First-principles data

At the G0W0 from r2SCAN (with r2SCAN's spin-orbit coupling added) level, indium aluminum phosphide (InAl₂P₃) (Cc) shows a smallest direct bandgap in single-shot GW (G₀W₀) with spin–orbit effects of 2.77 eV and a calculated direct QP gap minus fundamental QP gap (G_0W_0, SOC included) of 0.19 eV.

At the G0W0 from r2SCAN (with r2SCAN's spin-orbit coupling added) level, TiGeO4 (Cmmm) shows a smallest direct bandgap in single-shot GW (G₀W₀) with spin–orbit effects of 3.19 eV and a calculated direct QP gap minus fundamental QP gap (G_0W_0, SOC included) of 0.00 eV.

At the G0W0 from r2SCAN (with r2SCAN's spin-orbit coupling added) level, BaSb₂O(BO₃)₂ (P6₃/m) shows a smallest direct bandgap in single-shot GW (G₀W₀) with spin–orbit effects of 4.59 eV and a calculated direct QP gap minus fundamental QP gap (G_0W_0, SOC included) of 0.02 eV.

According to G0W0 from r2SCAN (with r2SCAN's spin-orbit coupling added), strontium rhenium nitride (SrReN₃) (P2₁/c) has a smallest direct bandgap in single-shot GW (G₀W₀) with spin–orbit effects of 2.68 eV and a calculated direct QP gap minus fundamental QP gap (G_0W_0, SOC included) of 0.04 eV.

According to G0W0 from r2SCAN, calcium magnesium fluoride (CaMgF₄) (P2₁/c) has a smallest direct bandgap in single-shot GW (G₀W₀) with spin–orbit effects of 12.24 eV and a calculated direct QP gap minus fundamental QP gap (G_0W_0, SOC included) of 0.01 eV.

At the G0W0 from r2SCAN (with r2SCAN's spin-orbit coupling added) level, aluminum tungsten oxide (Al₂WO₆) (P3̄1m) shows a smallest direct bandgap in single-shot GW (G₀W₀) with spin–orbit effects of 4.53 eV and a calculated direct QP gap minus fundamental QP gap (G_0W_0, SOC included) of 0.47 eV.

According to G0W0 from r2SCAN (with r2SCAN's spin-orbit coupling added), antiperovskite Ca3BiN (Pm-3m) has a smallest direct bandgap in single-shot GW (G₀W₀) with spin–orbit effects of 1.07 eV and a calculated direct QP gap minus fundamental QP gap (G_0W_0, SOC included) of 0.00 eV.

According to G0W0 from r2SCAN (with r2SCAN's spin-orbit coupling added), barium zinc oxide (BaZnO₂) (P3₁21) has a smallest direct bandgap in single-shot GW (G₀W₀) with spin–orbit effects of 4.40 eV.

At the G0W0 from r2SCAN (with r2SCAN's spin-orbit coupling added) level, KWSbO₆ (Ima2) shows a smallest direct bandgap in single-shot GW (G₀W₀) with spin–orbit effects of 5.16 eV and a calculated direct QP gap minus fundamental QP gap (G_0W_0, SOC included) of 0.12 eV.

According to G0W0 from r2SCAN, alpha-Al₂O₃ (R3̄c) has a smallest direct bandgap in single-shot GW (G₀W₀) with spin–orbit effects of 9.70 eV and a calculated direct QP gap minus fundamental QP gap (G_0W_0, SOC included) of 0.00 eV.

According to G0W0 from r2SCAN, wurtzite LiCl has a smallest direct bandgap in single-shot GW (G₀W₀) with spin–orbit effects of 9.38 eV and a calculated direct QP gap minus fundamental QP gap (G_0W_0, SOC included) of 0.00 eV.

According to G0W0 from r2SCAN (with r2SCAN's spin-orbit coupling added), magnesium tungsten nitride (Mg₃WN₄) (Pmn2₁) has a smallest direct bandgap in single-shot GW (G₀W₀) with spin–orbit effects of 5.39 eV and a calculated direct QP gap minus fundamental QP gap (G_0W_0, SOC included) of 0.21 eV.

At the G0W0 from r2SCAN (with r2SCAN's spin-orbit coupling added) level, Tl₂TeI₆ (P2₁/c) shows a smallest direct bandgap in single-shot GW (G₀W₀) with spin–orbit effects of 2.29 eV and a calculated direct QP gap minus fundamental QP gap (G_0W_0, SOC included) of 0.07 eV.

At the G0W0 from r2SCAN (with r2SCAN's spin-orbit coupling added) level, cation-ordered orthorhombic ZnTiN₂ shows a smallest direct bandgap in single-shot GW (G₀W₀) with spin–orbit effects of 4.10 eV and a calculated direct QP gap minus fundamental QP gap (G_0W_0, SOC included) of 0.44 eV.

At the G0W0 from r2SCAN level, β-Al2TiO5 (Cmcm) shows a smallest direct bandgap in single-shot GW (G₀W₀) with spin–orbit effects of 5.96 eV and a calculated direct QP gap minus fundamental QP gap (G_0W_0, SOC included) of 0.23 eV.

According to G0W0 from r2SCAN, gamma-Si3N4 (Fd-3m) has a smallest direct bandgap in single-shot GW (G₀W₀) with spin–orbit effects of 5.51 eV and a calculated direct QP gap minus fundamental QP gap (G_0W_0, SOC included) of 0.05 eV.

At the G0W0 from r2SCAN level, rhombohedral Al₄C₃ shows a smallest direct bandgap in single-shot GW (G₀W₀) with spin–orbit effects of 3.12 eV and a calculated direct QP gap minus fundamental QP gap (G_0W_0, SOC included) of 0.71 eV.

At the G0W0 from r2SCAN (with r2SCAN's spin-orbit coupling added) level, BSe (R-3m) shows a smallest direct bandgap in single-shot GW (G₀W₀) with spin–orbit effects of 4.35 eV and a calculated direct QP gap minus fundamental QP gap (G_0W_0, SOC included) of 1.25 eV.

At the G0W0 from r2SCAN (with r2SCAN's spin-orbit coupling added) level, BaAs2P (C2/m) shows a smallest direct bandgap in single-shot GW (G₀W₀) with spin–orbit effects of 1.57 eV and a calculated direct QP gap minus fundamental QP gap (G_0W_0, SOC included) of 0.47 eV.

According to G0W0 from r2SCAN (with r2SCAN's spin-orbit coupling added), MgGa2SnN4 (I-42m) has a smallest direct bandgap in single-shot GW (G₀W₀) with spin–orbit effects of 2.67 eV and a calculated direct QP gap minus fundamental QP gap (G_0W_0, SOC included) of 0.00 eV.

At the G0W0 from r2SCAN (with r2SCAN's spin-orbit coupling added) level, mercury zinc telluride (HgZn₂Te₃) (Cc) shows a smallest direct bandgap in single-shot GW (G₀W₀) with spin–orbit effects of 1.30 eV and a calculated direct QP gap minus fundamental QP gap (G_0W_0, SOC included) of 0.00 eV.

At the G0W0 from r2SCAN (with r2SCAN's spin-orbit coupling added) level, lead zirconium titanium oxide (Pb₂ZrTiO₆) (I4mm) shows a smallest direct bandgap in single-shot GW (G₀W₀) with spin–orbit effects of 3.53 eV and a calculated direct QP gap minus fundamental QP gap (G_0W_0, SOC included) of 0.22 eV.

According to G0W0 from r2SCAN (with r2SCAN's spin-orbit coupling added), ordered MgSe₀.₂S₀.₈ (R3̄m) has a smallest direct bandgap in single-shot GW (G₀W₀) with spin–orbit effects of 4.67 eV and a calculated direct QP gap minus fundamental QP gap (G_0W_0, SOC included) of 0.93 eV.

At the G0W0 from r2SCAN (with r2SCAN's spin-orbit coupling added) level, ordered MgTe₀.₂₅S₀.₇₅ (R3m) shows a smallest direct bandgap in single-shot GW (G₀W₀) with spin–orbit effects of 2.81 eV and a calculated direct QP gap minus fundamental QP gap (G_0W_0, SOC included) of 0.00 eV.